Computed values

Crystal & Case & Method & Remark & Result \\
\hline
gas-phase DEA reaction e⁻ + LiBr → Li⁻ + Br & - & PBE0-D3(BJ)//ωB97X-D3(BJ) & not checked against measurements & thermochemical threshold energy at 0 K 3.57 eV \\
a-SiO$_2$ with an OH site density of 4.1 sites/nm² & full inhibitor layer of acetylacetone (enol) (bound by Hacac → C5H7O2* + H*, opening a bond of the surface), 0.7 molecules per nm² in a 1.45 nm² surface cell & r2SCAN+rVV10 & one more molecule would fit; one patch of a glass that a learned potential made; the slab has a lower form; this layer may not form & fraction of the surface covered by the molecules' van der Waals spheres 0.24; diameter of the widest opening 8.0 Å; mean height of the molecules' top atoms above the surface 4.3 Å \\